crystal  symmetry  theory  result
TaCrP  Pnma  r2SCAN  number of electrons in occupied 5d states per Ta atom 4.2; mean energy of the filled tantalum 5d states measured from the Fermi level -3.27 eV; number of electrons in occupied 3d states per Cr atom 5.3; mean energy of the filled chromium 3d states measured from the Fermi level -2.18 eV; number of electrons in occupied 3p states per P atom 3.6; mean energy of the filled phosphorus 3p states measured from the Fermi level -5.57 eV
Zr₃Ga₄  #63  r2SCAN  number of electrons in occupied 4d states per Zr atom 3.0; mean energy of the filled zirconium 4d states measured from the Fermi level -1.58 eV; number of electrons in occupied 4s states per Ga atom 1.0; mean energy of the filled gallium 4s states measured from the Fermi level -6.92 eV; number of electrons in occupied 4p states per Ga atom 2.3; mean energy of the filled gallium 4p states measured from the Fermi level -2.93 eV